* trigonal Pt₃Sn₂SSe₉ in P3m1: r²SCAN+D3(BJ) computed gap between filled and empty levels 0.000 eV
* Pb4SnSe5 in C2/m, (100) surface, 12.4 Å film: HISS+SOC electron affinity 3.99 eV
* orthorhombic IrYSi in Pnma, (010) facet, film thickness 8.4 Å: r²SCAN+SOC (remark: doubtful: it includes the strain energy of another functional's geometry) surface energy 1.78 J/m2
* cubic MnUBa₂O₆ in Fm3̄m, neutral Mn vacancy (VMn), 40 atoms per supercell: GGA-PBEsol mean outward shift of the defect site's first shell of neighbours 0.162 Å, largest shift of a host atom 0.162 Å
* monoclinic Cd₇Al₅Mn₂ in C2: r²SCAN (remark: doubtful: the cells may differ in a second way, such as a distortion that only some of them made, so their differences needn't come from the stated change) mean distance from Al to its 11 nearest neighbours 2.946 Å, mean distance from Cd to its 11 nearest neighbours 3.048 Å
* MgCd2Sn3O6 in P1, S substituting for O (next to 2 Cd and 2 Sn), 1 in 12: r²SCAN+D3(BJ) lattice constant a 5.641 Å, lattice constant b 5.473 Å, lattice constant c 7.622 Å, mean distance from the doped site to its 4 nearest neighbours 2.551 Å, change in volume per atom 4.665 %
* monoclinic CaSr₂I₆ in C2/m, two-dimensional crystal, 2 monolayers: revTPSS electron affinity 2.70 eV
* trigonal Sn₂Hf₃S₇Se₃ in P3m1, Te substitutional on Se (TeSe) (site 1 of 3), 1 out of 9: r²SCAN+D3(BJ) lattice constant a 3.698 Å, lattice constant c 30.24 Å, mean distance from the doped site to its 3 nearest neighbours 2.849 Å, change in volume per atom 1.023 %
* YSc2Pd4Zn in R-3m, (11-20) surface, 4.6 Å film: r²SCAN mean distance to the nearest neighbour 2.624 Å, distance between the film's outermost nuclei 2.977 Å, shortest distance between two atoms 2.549 Å
* Ti4TaRu5 in P4/mmm, (110) surface, 6.5 Å film: r²SCAN+SOC work function 4.62 eV
* Zn2SnGeAs4 in I-4: r²SCAN transverse speed of sound in a polycrystal 2.711 km/s, elastic Debye temperature 311.6 K
* orthorhombic CuZrLa in Cmcm, (001) facet, film thickness 7.4 Å: HSE06 work function 3.45 eV
* monoclinic Ga₂TeS₄ in C2/m: rev-vdW-DF2 bulk modulus 22 GPa
* YAl3O6 in C2/c, (001) surface, 10.2 Å film: r²SCAN ionization energy 6.43 eV
* monoclinic Ag₃PdSc₃O₈ in C2/m, neutral Sc vacancy (VSc) (site 2 of 2), 30 atoms per supercell: LDA (remark: doubtful: the moment doesn't fit the electron count, so bands are partly filled on this k-mesh) net spin moment of the cell 2.244 μB, largest spin moment on one atom 0.593 μB
* tetragonal CdBeO₂ in I4̄2d, N substitutional on O (NO), with 12.5% nitrogen: HLE17 net spin moment of the cell 1.001 μB, largest spin moment on one atom 0.608 μB